| Formula | Case | Theory | Remark | Result |
|---|---|---|---|---|
| gas-phase oxygen transfer Cu(acac) + N2O → CuO(acac) + N2 | acac: acetylacetonate | PW6B95-D3(BJ) on a saddle from the learned potential OrbMol-v2 | not checked against measurements; DFT didn't confirm this saddle; a far lower saddle may exist | transition-state electronic energy relative to the separated reactants (singlet path) 122.0 kJ/mol |
| gas-phase oxidative addition WCp2 + N2H4 → W(NH2)2Cp2 | - | r2SCAN-D4 on a saddle from the learned potential OrbMol-v2 | not checked against measurements; DFT didn't confirm this saddle; strong spin-orbit coupling is left out | transition-state electronic energy relative to the separated reactants (singlet path) 133.0 kJ/mol; transition-state electronic energy relative to the separated reactants (triplet path) 157.1 kJ/mol |
| vapor-phase ligand metathesis of TiF₄ with TiCl₄ giving TiClF₃ and TiCl₃F | - | r2SCAN-D4 on a saddle from the learned potential OrbMol-v2 | not checked against measurements; DFT didn't confirm this saddle | transition-state electronic energy relative to the separated reactants (singlet path, step 2 of 2) -16.3 kJ/mol |
| the gas-phase reaction Si(CH3)2(N(CH3)2)2 + Si(OH)3(Si(OH)3) → Si(CH3)2(N(CH3)2)(Si(OH)3) + Si(OH)3(N(CH3)2) | second reactant: a molecular model of an oxygen vacancy, which is an Si-Si bond; surface modeled: silica | PW6B95-D3(BJ) on a saddle from the learned potential OrbMol-v2 | not checked against measurements; DFT didn't confirm this saddle | transition-state electronic energy relative to the separated reactants (singlet path) 108.9 kJ/mol |